Calculations on interstitial Cu in rhombohedral BaTiO3 (space group R3m) (with the pure elements as reservoirs) with rev-vdW-DF2 with HSE06 band edges (remark: a lower state may be missing; not checked against measurements) yield a formation energy with Fermi level in mid gap of 3.08 eV and a most stable charge with Fermi level in mid gap of 2 e. Calculations on a C dopant on a S site in zinc-blende CdS with DD-RSH-CAM (remark: a further charge may be stable) yield a highest stable charge of 0.00 e.